{"formula": "bare Ru(0001)", "case": "C atom (bonded to 2 H, O and C) of intact adsorbed BuOH, coverage 0.99 per nm²", "xc": "r²SCAN+rVV10", "C-H bond length (min) [Å]": 1.09, "maximum C–H bond length [Å]": 1.10, "C–O bond length [Å]": 1.45, "length of the C–C bond [Å]": 1.51, "height relative to the topmost heavy atom of the surface before adsorption [Å]": 3.2}
{"formula": "gaseous 1-dimethylamino-2-methyl-2-propanol (Hdmamp)", "case": "C atom (bonded to 3 H and N; one of 2 alike), isolated molecular species", "xc": "r²SCAN+rVV10", "C-H bond length (min) [Å]": 1.09, "maximum C–H bond length [Å]": 1.10, "C–N bond length [Å]": 1.45}
{"formula": "α-cristobalite SiO2(101) with 4.9 Q³ silanols/nm²", "case": "C atom (in C6H19N3OTa; bonded to 3 H and N; one of 6 alike) of the adsorbed product of the step O-Ta(NMe2)4* + H2O → O-Ta(NMe2)3(OH)* + HNMe2 (earlier: Ta(NMe2)5 binds at O-H and loses NMe2 as HNMe2), surface concentration Γ = 0.61 nm⁻²", "xc": "r²SCAN+rVV10", "remark": "the product may have lower forms", "C-H bond length (min) [Å]": 1.09, "maximum C–H bond length [Å]": 1.10, "C–N bond length [Å]": 1.45, "height relative to the topmost heavy atom of the surface before adsorption [Å]": 3.5}
{"formula": "clean Si-Co-Si trilayer-terminated CoSi2(111)", "case": "C atom (in C4H10Ga; bonded to 2 H, C and Ga; one of 2 alike) of reacted GaEt3 (split into C4H10Ga (on Co and Si) and C2H5 (on Si)), surface concentration Γ = 0.91 nm⁻²", "xc": "r²SCAN+rVV10", "remark": "other products may be lower", "C-H bond length (min) [Å]": 1.09, "maximum C–H bond length [Å]": 1.10, "length of the C–C bond [Å]": 1.53, "C–Ga bond length [Å]": 1.99, "height relative to the topmost heavy atom of the surface before adsorption [Å]": 2.9}
{"formula": "β-Si3N4 (0001) with surface densities of 6.0 nm⁻² for NH2 and 6.0 nm⁻² for NH", "case": "C atom (in C6H16HfN2; bonded to 3 H and N; one of 2 alike) of the adsorbed product of the step N-H* + N-Hf(NEtMe)3* → (N)2Hf(NEtMe)2* + HNEtMe (earlier: Hf(NEtMe)4 binds at N-H and loses NEtMe as HNEtMe), surface concentration Γ = 0.67 nm⁻²", "xc": "r²SCAN+rVV10", "remark": "the product may have lower forms", "C-H bond length (min) [Å]": 1.09, "maximum C–H bond length [Å]": 1.10, "C–N bond length [Å]": 1.45, "height relative to the topmost heavy atom of the surface before adsorption [Å]": 3.5}
{"formula": "gaseous triisopropylgallium (Ga(iPr)3)", "case": "C atom (bonded to 3 H and C; one of 6 alike), isolated molecule", "xc": "r²SCAN+rVV10", "C-H bond length (min) [Å]": 1.09, "maximum C–H bond length [Å]": 1.10, "length of the C–C bond [Å]": 1.53}
{"formula": "clean W(110)", "case": "C atom (in C4H12N2Sn; bonded to 3 H and N; one of 4 alike) of reacted Sn(NMe2)4 (split into C4H12N2Sn (on W) and 2 × C2H6N (on W)), surface concentration Γ = 0.88 nm⁻²", "xc": "r²SCAN+rVV10", "remark": "other products may be lower", "C-H bond length (min) [Å]": 1.09, "maximum C–H bond length [Å]": 1.10, "C–N bond length [Å]": 1.44, "height relative to the topmost heavy atom of the surface before adsorption [Å]": 5.4}
{"formula": "bare Co(0001)", "case": "C atom (bonded to 3 H and C; one of 2 alike) of intact adsorbed acetylacetone (enol), coverage 1.19 per nm²", "xc": "r²SCAN+rVV10", "C-H bond length (min) [Å]": 1.09, "maximum C–H bond length [Å]": 1.10, "length of the C–C bond [Å]": 1.51, "height relative to the topmost heavy atom of the surface before adsorption [Å]": 2.9}
{"formula": "clean (010) face of orthorhombic NiSi (Pnma, shortest axis b)", "case": "C atom (in C2H3O; bonded to 3 H and C) of reacted acetic acid (split into C2H3O (on Ni and Si) and OH (on Si)), surface concentration Γ = 0.89 nm⁻²", "xc": "r²SCAN+rVV10", "remark": "the thin slab distorts; the surface is metastable, as it has a lower form; other products may be lower", "C-H bond length (min) [Å]": 1.09, "maximum C–H bond length [Å]": 1.10, "length of the C–C bond [Å]": 1.50, "height relative to the topmost heavy atom of the surface before adsorption [Å]": 2.8}
{"formula": "pristine RuAl(110)", "case": "C atom (bonded to 2 H, O and C; one of 4 alike) of intact adsorbed Si(OEt)4, surface concentration Γ = 1.00 nm⁻²", "xc": "r²SCAN+rVV10", "remark": "at best metastable, as a reacted form is lower", "C-H bond length (min) [Å]": 1.09, "maximum C–H bond length [Å]": 1.10, "C–O bond length [Å]": 1.43, "length of the C–C bond [Å]": 1.51, "height relative to the topmost heavy atom of the surface before adsorption [Å]": 3.0}
{"formula": "HfO2(-111) (monoclinic, hydroxylated, 2.3 terminal OH nm⁻² + 2.3 bridging OH nm⁻²)", "case": "C atom (bonded to 2 H and 2 C; one of 2 alike) of intact adsorbed tricarbonyl(1,3-cyclohexadiene)ruthenium, surface concentration Γ = 0.76 nm⁻²", "xc": "r²SCAN+rVV10", "C-H bond length (min) [Å]": 1.09, "maximum C–H bond length [Å]": 1.10, "minimum bond distance r_min(C–C) [Å]": 1.51, "max. C-C bond distance [Å]": 1.54, "height relative to the topmost heavy atom of the surface before adsorption [Å]": 5.1}
{"formula": "bare α-Al2O3(0001)", "case": "C atom (in C2H6N; bonded to 3 H and N; one of 2 alike) of the adsorbed product of the step SiMe3(NMe2) → SiMe3* + NMe2*, coverage 0.73 per nm²", "xc": "r²SCAN+rVV10", "remark": "the product may have lower forms", "C-H bond length (min) [Å]": 1.09, "maximum C–H bond length [Å]": 1.11, "C–N bond length [Å]": 1.45, "height relative to the topmost heavy atom of the surface before adsorption [Å]": 3.0}
{"formula": "clean (010) surface of β-Ga2O3", "case": "C atom (in C5H7O2; bonded to 3 H and C; one of 2 alike) of reacted acetylacetone (enol) (split into C5H7O2 (on Ga) and H (on O)), surface concentration Γ = 0.73 nm⁻²", "xc": "r²SCAN+rVV10", "remark": "the surface is metastable, as it has a lower form; other products may be lower", "C-H bond length (min) [Å]": 1.09, "maximum C–H bond length [Å]": 1.10, "length of the C–C bond [Å]": 1.48, "height relative to the topmost heavy atom of the surface before adsorption [Å]": 2.6}
{"formula": "bare monoclinic ZrO2(-111)", "case": "C atom (in C3H9Si; bonded to 3 H and Si; one of 3 alike) of the adsorbed product of the step SiMe3(NMe2) → SiMe3* + NMe2*, coverage 0.75 per nm²", "xc": "r²SCAN+rVV10", "remark": "the product may have lower forms", "C-H bond length (min) [Å]": 1.09, "maximum C–H bond length [Å]": 1.10, "C–Si bond length [Å]": 1.87, "height relative to the topmost heavy atom of the surface before adsorption [Å]": 2.7}
{"formula": "clean Mo(110)", "case": "C atom (in C2H5; bonded to 3 H and C, and to Mo of the surface) of reacted GaEt3 (split into C4H10Ga (on Mo) and C2H5 (on Mo)), surface concentration Γ = 0.89 nm⁻²", "xc": "r²SCAN+rVV10", "remark": "other products may be lower", "C-H bond length (min) [Å]": 1.09, "maximum C–H bond length [Å]": 1.15, "length of the C–C bond [Å]": 1.52, "C(adsorbate)-Mo(surface) bond distance [Å]": 2.53, "height relative to the topmost heavy atom of the surface before adsorption [Å]": 2.6}
{"formula": "bare amorphous InGaZnO4 substrate", "case": "C atom (bonded to 3 H and C; C-C 1.51 Å) of intact adsorbed AlMe2(OiPr), surface concentration Γ = 0.86 nm⁻²", "xc": "r²SCAN+rVV10", "remark": "one small patch, and a learned potential made the glass", "C-H bond length (min) [Å]": 1.09, "maximum C–H bond length [Å]": 1.10, "height relative to the topmost heavy atom of the surface before adsorption [Å]": 0.9}
{"formula": "bare Rh(111)", "case": "C atom (in C2H6N; bonded to 3 H and N; one of 2 alike) of reacted Ta(NMe2)5 (split into C8H24N4Ta (on Rh) and C2H6N (on Rh)), coverage 1.01 per nm²", "xc": "r²SCAN+rVV10", "remark": "other products may be lower", "C-H bond length (min) [Å]": 1.09, "maximum C–H bond length [Å]": 1.11, "C–N bond length [Å]": 1.47, "height relative to the topmost heavy atom of the surface before adsorption [Å]": 2.6}
{"formula": "hydroxyl-covered anatase TiO2(001) with a terminal OH density of 4.7 × 10¹⁴ cm⁻²", "case": "C atom (in C4H13N2OTi; bonded to 3 H and N; one of 4 alike) of the adsorbed product of the step O-Ti(NMe2)3* + H2O → O-Ti(NMe2)2(OH)* + HNMe2 (earlier: Ti(NMe2)4 binds at O-H and loses NMe2 as HNMe2), surface concentration Γ = 0.78 nm⁻²", "xc": "r²SCAN+rVV10", "remark": "the real surface's full reconstruction is left out; the product may have lower forms", "C-H bond length (min) [Å]": 1.09, "maximum C–H bond length [Å]": 1.10, "C–N bond length [Å]": 1.44, "height relative to the topmost heavy atom of the surface before adsorption [Å]": 4.1}
{"formula": "bare Al(111)", "case": "C atom (in C2H6N; bonded to 3 H and N; one of 2 alike) of the adsorbed product of the step SiMe3(NMe2) → SiMe3* + NMe2*, coverage 0.91 per nm²", "xc": "r²SCAN+rVV10", "remark": "the product may have lower forms", "C-H bond length (min) [Å]": 1.09, "maximum C–H bond length [Å]": 1.10, "C–N bond length [Å]": 1.45, "height relative to the topmost heavy atom of the surface before adsorption [Å]": 3.1}
{"formula": "adsorbate-free wurtzite-type ZnO(10-10)", "case": "C atom (in C2H6N; bonded to 3 H and N; C-N 1.45 Å) of the adsorbed product of the step Hf(NMe2)4 → Hf(NMe2)3* + NMe2*, surface concentration Γ = 0.75 nm⁻²", "xc": "r²SCAN+rVV10", "remark": "the product may have lower forms", "C-H bond length (min) [Å]": 1.09, "maximum C–H bond length [Å]": 1.10, "height relative to the topmost heavy atom of the surface before adsorption [Å]": 2.6}
{"formula": "bare TiN(100)", "case": "C atom (bonded to 3 H and Si; one of 3 alike) of intact adsorbed SiMe3(OEt), coverage 0.86 per nm²", "xc": "r²SCAN+rVV10", "C-H bond length (min) [Å]": 1.09, "maximum C–H bond length [Å]": 1.10, "C–Si bond length [Å]": 1.86, "height relative to the topmost heavy atom of the surface before adsorption [Å]": 2.8}
{"formula": "hydrogen-passivated Si(100)-2×1 surface with a single H on every dimer atom", "case": "C atom (in C5H13AlO; bonded to 3 H and Al; one of 2 alike) of reacted AlMe2(OiPr) (inserted into a surface Si-Si bond), surface concentration Γ = 0.85 nm⁻²", "xc": "r²SCAN+rVV10", "remark": "other products may be lower", "C-H bond length (min) [Å]": 1.09, "maximum C–H bond length [Å]": 1.10, "C–Al bond length [Å]": 1.97, "height relative to the topmost heavy atom of the surface before adsorption [Å]": 3.2}
{"formula": "clean (001) face of TiSi2 in the C54 structure", "case": "C atom (bonded to 3 H and N; one of 6 alike) of intact adsorbed HfCp(NMe2)3, surface concentration Γ = 0.64 nm⁻²", "xc": "r²SCAN+rVV10", "remark": "the thin slab distorts; the surface is metastable, as it has a lower form; partly dissociated, with a bond stretched by over 18%", "C-H bond length (min) [Å]": 1.08, "maximum C–H bond length [Å]": 1.10, "C–N bond length [Å]": 1.45, "height relative to the topmost heavy atom of the surface before adsorption [Å]": 5.4}
{"formula": "clean Ir(111)", "case": "C atom (in C3H9Si; bonded to 3 H and Si; one of 3 alike) of reacted SiMe3Cl (split into C3H9Si (on Ir) and Cl (on Ir)), surface concentration Γ = 0.98 nm⁻²", "xc": "r²SCAN+rVV10", "remark": "other products may be lower", "C-H bond length (min) [Å]": 1.09, "maximum C–H bond length [Å]": 1.10, "C–Si bond length [Å]": 1.88, "height relative to the topmost heavy atom of the surface before adsorption [Å]": 3.2}